Computed values

SrSe3 (Pc, no. 7) by DFT (PBEsol) → theoretical band gap 0.3 eV
In2Al2PSb3 (P3m1, no. 156) by rMS-RPBEl → theoretical band gap 0.0 eV
CaAl2P2 (R-3m, no. 166) by r2SCAN meta-GGA → theoretical band gap 0.5 eV
SnS (tin monosulfide) (Cmc21, no. 36), (001) plane strained biaxially by -1.5% by r2SCAN+rVV10 → theoretical band gap 1.2 eV [experiment: unstrained SnS (orthorhombic, Pnma): band gap = 1.08 eV]
MgZn3Si4O12 (C2, no. 5) by HSE06 hybrid DFT → theoretical band gap 5.6 eV
Ga3AlAsP3 (Pm, no. 6) by TM → theoretical band gap 1.3 eV
Rh4Sn3Pb5 (P-43m, no. 215) by r2SCAN+rVV10+SOC → theoretical band gap 0.0 eV
BeZnSe2 (Pna21), at 1.5 GPa by HSE06 hybrid DFT → theoretical band gap 3.8 eV